We ran r²SCAN on a phosphorus-on-tellurium substitution (P(Te)) (site 1 of 2) in CsRbAg2ZrTe4 (P2, #3) (1/16 substitution) and found that its total spin moment per cell is 1 μ_B and its highest spin moment of any atom is 0.328 μ_B. When O substituting for F (site 1 of 3) in NiBiF5 (C2/c) (1 in 20) is calculated with LDA+U (remark: not the ground state), the total spin moment per cell is 9 μ_B and the highest spin moment of any atom is 1.873 μ_B. We ran OFR2 on Zr substituting for Ac in AcScO3 (Imma) (1 in 8) and found that its total spin moment per cell is 1 μ_B. We ran DD-RSH-CAM on a neutral Na vacancy in NaAsS2 (Cc) (32-atom cell) (remark: doubtful) and found that its total spin moment per cell is 0.500 μ_B and its highest spin moment of any atom is 0.086 μ_B. When a nickel-on-tungsten substitution (Ni(W)) in 2H-tungsten ditelluride (1/8 substitution) is calculated with GGA-PBEsol (remark: doubtful: the moment doesn't fit the electron count, so bands are partly filled on this k-mesh), the total spin moment per cell is 0.933 μ_B and the highest spin moment of any atom is 0.297 μ_B. We ran GGA-PBEsol on a carbon-on-nitrogen substitution (C(N)) in Ba3Si6N2O12 (P-3, #147) (1/4 substitution) and found that its total spin moment per cell is 1.001 μ_B and its highest spin moment of any atom is 0.329 μ_B. We ran LDA on a neutral Rb-on-Ca antisite in Rb2CaCl2I2 (I4/mmm) (35-atom cell) and found that its total spin moment per cell is 0.915 μ_B and its highest spin moment of any atom is 0.160 μ_B. We ran HISS on a chlorine-on-oxygen substitution (Cl(O)) (site 1 of 2) in Mg2FeTaO6 (R3, #146) (dopant: Cl, 2.38%) (remark: not the ground state) and found that its total spin moment per cell is 34 μ_B and its highest spin moment of any atom is 4.208 μ_B.